According to PBEsol, monoclinic Mg2SiAl2 [P2/m, monoclinic] has a K_0 of 64 GPa.